{"compound": "(001)-oriented Mn₃Sb₄N₄H₁₀O₂S₈ surface", "space_group": "P1̄", "system": "Sb termination above S, S, Sb and S, from the bulk band edges", "method": "r2SCAN+rVV10", "E_vac − E_CBM [eV]": 4.2}
{"compound": "MgHg2CdS4", "space_group": "I-42m", "system": "(110) surface, ending in Hg2S2 over MgCdS2, from the bulk band edges", "method": "r2SCAN+rVV10", "E_vac − E_CBM [eV]": 5.3}
{"compound": "(001)-oriented double perovskite WCdSr₂O₆ surface", "space_group": "P2₁/c", "system": "2 O termination above CdW, from the bulk band edges", "method": "r2SCAN meta-GGA", "E_vac − E_CBM [eV]": 2.9}
{"compound": "(101̄4)-oriented AgYTeS surface", "space_group": "R3̄m", "system": "S termination above Ag, from the bulk band edges", "method": "r2SCAN+rVV10", "E_vac − E_CBM [eV]": 3.5}
{"compound": "(130)-oriented AuGdBaSe₃ surface", "space_group": "Cmcm", "system": "Au termination above BaSe, from the bulk band edges", "method": "r2SCAN+rVV10", "E_vac − E_CBM [eV]": 2.7}
{"compound": "(100)-oriented Al₄Sc₂Sr₆O₁₅ surface", "space_group": "C2", "system": "O termination above SrScO and Al, from the bulk band edges", "method": "HSE06 hybrid DFT", "E_vac − E_CBM [eV]": -0.1}
{"compound": "(110)-oriented MgCaSiO₄ olivine surface", "system": "SiO termination above 2 O and O, from the bulk band edges", "method": "r2SCAN meta-GGA", "E_vac − E_CBM [eV]": 1.5}
{"compound": "GdPtSb", "space_group": "F-43m", "system": "(111) surface, ending in Sb over Pt, from the bulk band edges", "method": "HSE06 hybrid DFT", "E_vac − E_CBM [eV]": 4.3}
{"compound": "(111̄)-oriented Zn₂Si₂AsP₃ surface", "space_group": "C2", "system": "SiP termination above ZnP, from the bulk band edges", "method": "HSE06 hybrid DFT", "E_vac − E_CBM [eV]": 3.9}
{"compound": "(010)-oriented arsenopyrite FeAsS surface", "system": "AsS termination above Fe, from the bulk band edges", "method": "r2SCAN meta-GGA", "E_vac − E_CBM [eV]": 4.6}
{"compound": "MgTe", "space_group": "P42/mnm", "system": "(110) surface, ending in half a plane of Mg2Te2 over Mg, from the bulk band edges", "method": "r2SCAN+rVV10", "E_vac − E_CBM [eV]": 3.4}
{"compound": "(101̄)-oriented HfTl₂Se₃ surface", "space_group": "P2₁/m", "system": "Tl termination above Se, from the bulk band edges", "method": "HSE06 hybrid DFT", "E_vac − E_CBM [eV]": 3.5}
{"compound": "(001)-oriented FeNaF₃ surface", "space_group": "Cmcm", "system": "NaF termination above F, from the bulk band edges", "method": "HSE06 hybrid DFT", "E_vac − E_CBM [eV]": 1.1}
{"compound": "(110)-oriented Cd₇MgTe₈ surface", "space_group": "F4̄3m", "system": "a half layer of Cd₄Te₄ termination above MgCd₃Te₄, from the bulk band edges", "method": "HSE06 hybrid DFT", "E_vac − E_CBM [eV]": 4.2}
{"compound": "cinnabar (HgS)", "system": "(112̄0) facet, Hg termination above 2 S and 2 Hg, from the bulk band edges", "method": "HSE06 hybrid DFT", "E_vac − E_CBM [eV]": 4.1}
{"compound": "CdZn3Se4", "space_group": "P-43m", "system": "(210) surface, ending in Cd (out of CdZn) over Se, half a plane of Zn and Se, from the bulk band edges", "method": "HSE06 hybrid DFT", "E_vac − E_CBM [eV]": 3.6}
{"compound": "(111̄)-oriented SrC₂-II surface", "space_group": "C2/c", "system": "Sr termination above C, from the bulk band edges", "method": "HSE06 hybrid DFT", "E_vac − E_CBM [eV]": 1.0}
{"compound": "(100)-oriented Sc₅Cu₅O₁₃ surface", "space_group": "P1", "system": "O termination above Sc, from the bulk band edges", "method": "HSE06 hybrid DFT", "E_vac − E_CBM [eV]": 6.0}
{"compound": "(101̄)-oriented NbSr₂N₃ surface", "space_group": "C2/c", "system": "SrNb termination above N, from the bulk band edges", "method": "r2SCAN meta-GGA", "E_vac − E_CBM [eV]": 0.2}
{"compound": "La2Zr2O7", "space_group": "C2/m", "system": "(110) surface, ending in O over O and La, from the bulk band edges", "method": "HSE06 hybrid DFT", "E_vac − E_CBM [eV]": 1.8}
{"compound": "(213̄4)-oriented Nb₃HfO₆ surface", "space_group": "R3̄", "system": "Hf0.5Nb0.5O2 (out of Nb3HfO6) termination above Hf0.5Nb2.5O4 (out of Nb3HfO6) and Nb3HfO6, from the bulk band edges", "method": "HSE06 hybrid DFT", "E_vac − E_CBM [eV]": 1.9}
{"compound": "(0001)-oriented SrB₂S₄ surface", "space_group": "R3̄", "system": "Sr termination above 3 S, from the bulk band edges", "method": "r2SCAN meta-GGA", "E_vac − E_CBM [eV]": 4.0}
{"compound": "SnO", "space_group": "Pmn21", "system": "(130) surface, ending in O (out of SnO) over Sn (out of SnO) and SnO, from the bulk band edges", "method": "HSE06 hybrid DFT", "E_vac − E_CBM [eV]": 3.2, "measured": "SnO (P4/nmm): electron affinity 3.8 eV (printed film about 4 nm thick, UPS)"}
{"compound": "MnSn(BO3)2", "space_group": "R-3", "system": "(01-12) surface, ending in half a plane of O over half a plane of B2O2, half a plane of O and MnSn, from the bulk band edges", "method": "r2SCAN+U", "E_vac − E_CBM [eV]": 4.0}
{"compound": "(001)-oriented TbO₂H surface", "space_group": "P2₁/m", "system": "O termination above H, from the bulk band edges", "method": "r2SCAN meta-GGA", "remark": "4f levels left out", "E_vac − E_CBM [eV]": 0.3}
{"compound": "(011̄2)-oriented skutterudite Co₂Ge₃S₃ surface", "space_group": "R3̄", "system": "S termination above Ge, from the bulk band edges", "method": "HSE06 hybrid DFT", "E_vac − E_CBM [eV]": 3.8}
{"compound": "(010)-oriented SnB₄S₇ surface", "space_group": "Pmn2₁", "system": "Sn termination above B₂S₂, from the bulk band edges", "method": "r2SCAN meta-GGA", "E_vac − E_CBM [eV]": 2.4}
{"compound": "(311)-oriented CuGd₂O₄ surface", "space_group": "Cmce", "system": "a half layer of O termination above 2 O and Gd₂O, from the bulk band edges", "method": "r2SCAN meta-GGA", "E_vac − E_CBM [eV]": 4.9}
{"compound": "(104̄)-oriented VC₂O₆ surface", "space_group": "P2₁/c", "system": "O termination above O and O, from the bulk band edges", "method": "r2SCAN+U", "E_vac − E_CBM [eV]": 6.9}
{"compound": "(110)-oriented SnGaCuS₄ surface", "space_group": "I4̄", "system": "a half layer of GaS₂ termination above CuSnS₂, from the bulk band edges", "method": "r2SCAN meta-GGA", "E_vac − E_CBM [eV]": 4.8}
{"compound": "(0001)-oriented WSe₂ surface", "space_group": "P6₃mc", "system": "Se termination above W, Se and Se, from the bulk band edges", "method": "r2SCAN+rVV10", "E_vac − E_CBM [eV]": 3.9, "measured": "WSe2 (P63/mmc): electron affinity 4 eV (n-type)"}
{"compound": "(110)-oriented Ag₂GeSe₂S surface", "space_group": "Cmc2₁", "system": "SeS termination above Ge, from the bulk band edges", "method": "r2SCAN+rVV10", "E_vac − E_CBM [eV]": 5.1}